We ran HSE on GaAl₃N₂PAs (Cm, No. 8) and found that its formation enthalpy is -0.60 eV/atom.